With r2SCAN+rVV10, we obtain for a Ti atom (in ClTi; bonded to Cl, and to 3 Ru of the surface) of the adsorbed product of the step TiCl2* → TiCl* + Cl* (earlier: TiCl4 dissociates at its bond to Cl, then the fragment gives Cl to the face) on bare Ru(0001) (coverage 0.99 per nm²) (remark: the product may have lower forms) a bond distance R(Ti–Cl) of 2.24 angstrom, a closest Ti–Ru contact distance to the surface of 2.37 angstrom, a maximum Ti–Ru bond distance to the substrate of 2.54 angstrom and a height z (z = 0 at the top heavy atom of the adsorbate-free surface) of 1.9 angstrom.